crystal & symmetry & case & theory & remark & result \\
\hline
AlN (wurtzite, anion-site occupancy: C 4.17%, O 4.17%) & - & no external stress, supercell composition Al$_{48}$C$_2$N$_{44}$O$_2$ & r²SCAN+rVV10 & - & average Bader charge of Al 2.50 e; average Bader charge of N -2.50 e; average Bader charge of O -1.80 e; average Bader charge of C -3.09 e \\
gaseous Zr(OMe)4(NH3)⁺ & - & doublet, cation of: amminetetramethoxozirconium & ωB97X-D3(BJ) & - & net Hirshfeld charge on the Zr atom 0.82 e; lowest charge on any coordinated methoxy group from Hirshfeld population analysis -0.16 e; maximum Hirshfeld charge among the OMe ligands 0.28 e; stockholder (Hirshfeld) charge on the ammine group 0.34 e; spin population (Hirshfeld) of the zirconium atom 0.00; lowest Hirshfeld spin population among the individual methoxo ligands 0.00 \\
nitrogen-on-oxygen substitutional defect in amorphous indium-gallium-zinc oxide (In:Ga:Zn molar ratio of 3:1:2) & - & defect charge 0, one N–Ga bond (1.86 Å) and two N–In bonds (2.10, 2.22 Å) & DFT (r2SCAN) & a learned potential made the glass & net Bader charge of that nitrogen atom -1.13 e \\
cobalt (Co) & P6$_3$/mmc, no. 194 & randomly placed interstitial N atoms, 6.2 defects per 100 lattice sites, initialized ferromagnetically & DFT (PBEsol) & - & crystal density 9.26 g/cc; volumetric strain with respect to the ideal crystal with an equal number of sites (error bar of at least 0.5 percentage points) 3.8 % \\
β-Ga$_2$O$_3$(010) slab in vacuum (9 cation layers, bulk space group C2/m) & - & hkl relative to a 12.2 Å × 3.0 Å × 5.8 Å cell, unpassivated & r²SCAN on r²SCAN+rVV10 geometries & not checked against measurements & γ$_{surf}$ (mean of both faces) 1.63 J/m2; energy relative to the bulk β (C2/m) phase 391.5 meV per cation; abs. face-to-face vacuum-level offset 0.00 eV \\
dissociation of SiCl$_3$OC(CH$_3$)(CHC(CH$_3$)(O))* into acac* and SiCl$_3$* on Si-terminated IrSi(011) (b < a < c setting) & - & acac: acetylacetonate & r²SCAN+rVV10//rev-vdW-DF2 & not checked against measurements; a lower, chelated state may have been missed & reaction energy with each species adsorbed separately -0.96 eV \\
β-ZrF4(100) & - & reaction ZrI2* + 2 F* → Zr vacancy + ZrF2I2(g) at a top Zr atom (originally bonded to 6 F), 1.54 nm² cell & r²SCAN+rVV10 & not checked against measurements & etch product desorption energy 3.29 eV \\
diamond cubic Si & Fd-3m & Sn on Si's site next to interstitial N, charge 0, spin 1/2, about Cs symmetry & PBEsol on HSE06 geometries & sensitive to the k-mesh & net spin magnetization summed over all N sites 0.01 electrons; net spin magnetization summed over all Si sites 0.96 electrons; net spin magnetization summed over all Sn sites 0.03 electrons \\
H⁻ production by DEA to gas-phase CH$_2$Cl$_2$ with CHCl$_2$ as the neutral fragment & - & - & CCSD(T)//ωB97X-D3(BJ) & not checked against measurements & thermochemical threshold at 0 K 3.35 eV \\
Sc-substituted AlN in the rocksalt structure (Sc cation-site fraction 37.5%) & - & fully relaxed, single Al$_{30}$Sc$_{18}$N$_{48}$ SQS & HSE06 on r²SCAN+rVV10 geometries & the same calculation in r2SCAN+rVV10 missed its lab check & E − E$_{wz}$ 83.8 meV per formula unit \\
wurtzite Al$_{0.67}$Sc$_{0.33}$N doped with 16.7% La on the cation sites & - & (0001) layer biaxially strained by +2%, one Al$_{24}$Sc$_{16}$La$_8$N$_{48}$ quasirandom cell, no configurational averaging & r²SCAN+rVV10 & - & volume/cation 26.49 Å^3; axial ratio 1.445; mean u parameter 0.4107; average in-plane stress (positive = tensile, negative = compressive) 3.8 GPa \\
S adatom on freestanding monolayer 1T-SnS$_2$ & - & - & rev-vdW-DF2 & such values missed their lab check & (0/2+) CTL above the VBM 0.16 eV; (0/2+) CTL below the CBM 1.32 eV; vacuum-aligned ε(+2/0) -6.79 eV \\